{"formula": "Rb2AgBiCl6", "sg": "I4/m", "xc": "r2SCAN+rVV10", "formation energy relative to the convex hull [meV atom⁻¹]": 12, "energy of cohesion [eV atom⁻¹]": 3.12, "crystallographic density D_x [g/cm³]": 3.96, "E_form (SOC) [eV atom⁻¹]": -1.555}
{"formula": "InZn2Sc8", "sg": "No. 12", "xc": "r²SCAN", "electric field gradient V_zz at Zn [×10²¹ V/m²]": -1.22, "EFG asymmetry parameter η at the Zn site": 1, "magnitude of C_Q(Zn) [MHz]": 3.59, "highest nuclear quadrupole resonance frequency of zinc [MHz]": 0.951, "electric field gradient V_zz at In [×10²¹ V/m²]": -3.40, "EFG asymmetry parameter η at the In site": 0.31}
{"formula": "Ni9Sc2Y", "sg": "No. 166", "xc": "r²SCAN", "local magnetic moment on Y [μ_B]": -0.05, "local magnetic moment on Sc [μ_B]": -0.08}
{"formula": "GaCa5Br5", "sg": "No. 12", "xc": "r2SCAN+rVV10", "enthalpy of formation [eV atom⁻¹]": -1.7}
{"formula": "C9H6CrO3", "sg": "No. 11", "xc": "r2SCAN+rVV10", "oxygen 2p occupation number per atom": 4.5, "occupied O 2p band centre relative to the VBM [eV]": -5.92}
{"formula": "Ni6PdCu5", "sg": "Immm", "xc": "r²SCAN", "mean atomic volume [Å³/atom]": 11}
{"formula": "TaBa3NaS6", "sg": "No. 167", "xc": "r2SCAN+rVV10", "average Bader volume of Na [Å3]": 9.5, "average Bader volume of Ba [Å3]": 26.3, "average Bader volume of Ta [Å3]": 11.8, "average Bader volume of S [Å3]": 31.1}
{"formula": "Nb13CuO33", "sg": "No. 12", "xc": "r2SCAN shifted to the HSE06 gap", "calculated excess of the optical onset over the energy gap [eV]": 0.41, "direct absorption onset at α = 10 μm⁻¹ [eV]": 4.46, "α_dir(589 nm) [per μm]": 0.00, "η_max of an ideal 0.5 μm thick solar cell (direct transitions only) [%]": 10.7}
{"formula": "Fe2Sr2O5", "sg": "No. 57", "xc": "r2SCAN+U", "logarithmic volume derivative of the magnetic moment": 0.08, "bulk modulus [GPa]": 128}
{"formula": "Pt2Rh4Nb", "sg": "No. 1", "xc": "r²SCAN", "shortest Nb–Rh bond length [Å]": 2.63, "smallest rhodium–rhodium separation d_min [Å]": 2.69, "shortest Rh–Pt bond length [Å]": 2.70, "smallest platinum–platinum separation d_min [Å]": 2.72}
{"formula": "Cr4RuRh", "sg": "F-43m", "xc": "r²SCAN", "chromium 3d density of states at the Fermi energy per eV per chromium atom": 0.74, "ruthenium 4d density of states at the Fermi energy per eV per ruthenium atom": 0.55, "rhodium 4d density of states at the Fermi energy per eV per rhodium atom": 0.64}
{"formula": "Ga8AuY2", "sg": "No. 123", "xc": "r²SCAN", "unscreened free-electron (Drude) plasma energy [eV]": 5.21, "unscreened plasma energy (minimum over polarisation directions) [eV]": 3.89, "lowest bulk plasmon energy [eV]": 13.97, "Q_LSP (−ε′/ε″) at 633 nm": 0.25, "solar absorptance of an opaque sample [%]": 29, "visible transmittance T_vis at a film thickness of 10 nm [%]": 14}
{"formula": "AlIrFe2", "sg": "No. 216", "xc": "r²SCAN", "unscreened free-electron (Drude) plasma energy [eV]": 5.34, "lowest bulk plasmon energy [eV]": 20.41, "Q_LSP (−ε′/ε″) at 633 nm": 0.08, "solar absorptance of an opaque sample [%]": 42, "visible transmittance T_vis at a film thickness of 10 nm [%]": 20, "average interband dielectric loss factor ε″ over the 800–2500 nm band": 20}
{"formula": "In2Ti3S8", "sg": "C2/m", "xc": "r²SCAN", "intraband plasma frequency [eV]": 0.48, "Fermi-surface rms average of v_F [×10⁵ m/s]": 1.72, "product of resistivity and mean free path [×10⁻¹⁶ Ω m²]": 411, "ħω_p,min [eV]": 0.16, "largest principal plasma frequency [eV]": 0.70, "ρλ product along the best axis [×10⁻¹⁶ Ω m²]": 205}
{"formula": "SrRh4Si4", "sg": "P42/nmc", "xc": "r²SCAN", "ε″ (interband, 3 eV)": 9.9, "ε″ (interband, 5 eV)": 7.0}
{"formula": "PdRh4Ni", "sg": "No. 123", "xc": "r²SCAN", "calculated bandgap [eV]": 0.0}
{"formula": "BaS4O13", "sg": "C2/c", "xc": "HSE", "calculated bandgap [eV]": 7.0}
{"formula": "Ni2RuInC", "sg": "P4/mmm", "xc": "r²SCAN", "C_abs/V of a small sphere in water (400–700 nm) [μm²/μm³]": 18, "C_abs/V of a small sphere in water (700–1350 nm) [μm²/μm³]": 5.3}
{"formula": "ScPt9Sn2", "sg": "P4/mmm", "xc": "r²SCAN", "ε″ (interband, 3 eV)": 18, "ε″ (interband, 5 eV)": 8.4}
{"formula": "K3Zr(SO4)F5·H2O", "sg": "No. 14", "xc": "r²SCAN", "density of states effective mass for electrons [m0]": 20, "effective density of states in the conduction band at 300 K [cm⁻³]": 2.3e+21, "energy difference between the first and second conduction bands [eV]": 0.00, "hole density-of-states effective mass [m0]": 30, "valence band effective density of states N_v at 300 K [cm⁻³]": 4.1e+21, "energy offset between the first and second valence bands [eV]": 0.00}
{"formula": "PtNb2Se2S4", "sg": "No. 12", "xc": "r2SCAN+rVV10", "DOS(E_F) (with SOC) [per eV per atom]": 0.14}
{"formula": "Pt3Co13", "sg": "No. 187", "xc": "r²SCAN", "mean net atomic charge of Co from Bader analysis [e]": 0.21, "mean net atomic charge of Pt from Bader analysis [e]": -0.93}
{"formula": "CoSbTe", "sg": "No. 198", "xc": "r²SCAN", "shortest Co–Sb bond length [Å]": 2.58, "shortest Co–Te bond length [Å]": 2.58}
{"formula": "Zn2GeBr6", "sg": "No. 15", "xc": "HSE", "calculated minimum direct band gap [eV]": 3.60, "calculated band gap including spin-orbit coupling [eV]": 3.57}
{"formula": "C6H18O6OsP3S6", "sg": "No. 15", "xc": "r2SCAN+rVV10", "Os-site μ_spin magnitude (incl. SOC) [μ_B]": 0.55, "total spin moment (SOC included) [μB per formula unit]": 0.95}
{"formula": "Mg2ZrAu3", "sg": "P4/mmm", "xc": "r²SCAN", "magnitude of C_Q(Zr) [MHz]": 5.34, "highest nuclear quadrupole resonance frequency of zirconium [MHz]": 1.60}
{"formula": "FeMgCuLaO6", "sg": "No. 7", "xc": "r2SCAN+U", "lanthanum 5d occupation number per atom": 1.2, "occupied La 5d band centre relative to the VBM [eV]": -2.99, "lanthanum 4f occupation number per atom": 0.2, "occupied La 4f band centre relative to the VBM [eV]": -1.95, "copper 3d occupation number per atom": 9.1, "occupied Cu 3d band centre relative to the VBM [eV]": -3.89}
{"formula": "RhGa2Na3O6", "sg": "No. 12", "xc": "r2SCAN shifted to the HSE06 gap", "refractive index along c* at a wavelength of 589 nm": 1.86, "refractive index n_a at 589 nm": 2.02, "b-axis refractive index at 589 nm": 2.02}
{"formula": "IrRhHfMg", "sg": "No. 216", "xc": "r²SCAN", "hafnium 5d occupation number per atom": 3.0, "mean energy of the filled hafnium 5d states measured from the Fermi level [eV]": -3.36, "rhodium 4d occupation number per atom": 8.5, "mean energy of the filled rhodium 4d states measured from the Fermi level [eV]": -3.04, "iridium 5d occupation number per atom": 8.2, "mean energy of the filled iridium 5d states measured from the Fermi level [eV]": -3.19}
{"formula": "VPaI6", "sg": "No. 162", "xc": "r2SCAN+U+rVV10", "local magnetic moment on Pa [μ_B]": 1.07, "local magnetic moment on V [μ_B]": 2.65}
{"formula": "AlHgKBr4", "sg": "No. 74", "xc": "r2SCAN+rVV10", "mean net atomic charge of K from Bader analysis [e]": 0.88, "mean net atomic charge of Hg from Bader analysis [e]": -0.01, "mean net atomic charge of Al from Bader analysis [e]": 2.36, "mean net atomic charge of Br from Bader analysis [e]": -0.81}
{"formula": "TiCo4Ge6", "sg": "I-42m", "xc": "r²SCAN", "intraband plasma frequency [eV]": 2.66, "Fermi-surface rms average of v_F [×10⁵ m/s]": 2.89, "product of resistivity and mean free path [×10⁻¹⁶ Ω m²]": 21.6, "ħω_p,min [eV]": 2.25, "largest principal plasma frequency [eV]": 3.34, "ρλ product along the best axis [×10⁻¹⁶ Ω m²]": 14.8}